Simulation summary

Within ωB97M-V//r2SCAN+rVV10, the etch reaction ZrO2(s) + 4 CF3COOH(g) → Zr(CF3COO)4(g) + 2 H2O(g) of bulk ZrO₂ crystal (P21/c) (remark: only r2SCAN+rVV10 has a lab check's verdict) is found to have a net reaction energy per atom removed of 0.76 eV.

The reaction Sc* + 3 F* + Hdmae(g) → Sc vacancy + ScF2(dmae)(g) + HF(g) (dmae = 2-dimethylaminoethoxide) at a top Sc atom (originally bonded to 5 F) on ScF3(100) at its fivefold site (1.62 nm² cell) was studied in HSE06-D3(BJ)//r2SCAN+rVV10 (remark: r2SCAN+rVV10 missed its lab check on which materials etch; includes a rearrangement of the surface; the vacancy's form may be peculiar to r2SCAN+rVV10), where its net reaction energy per atom removed equals 5.36 eV.

Within HSE06-D3(BJ)//r2SCAN+rVV10, the reaction Al* + 3 F* + TMEDA(g) → Al vacancy + AlF3(TMEDA)(g) (TMEDA = tetramethylethylenediamine) at a top Al atom (originally bonded to 5 F) on α-AlF₃(112̄0) surface (1.39 nm² cell) (remark: not checked against measurements) is found to have a net reaction energy per atom removed of 1.79 eV.